Computed values

HfTi4S5Se5 (P3m1); DFT-PBEsol (remark: doubtful); N(E) within ~0.4 eV of EF: 0.259 states/eV per atom
ScCd3 (P63/mmc); DFT-PBE; N(E) within ~0.4 eV of EF: 0.609 states/eV per atom